r2SCAN+rVV10 predicts that W/Ag(110) (single adatom) (remark: this method missed its lab check on metal adatoms; one such structure, met by chance) has an adsorption energy from the free atom, once it has entered or rearranged the surface of -3.728 eV.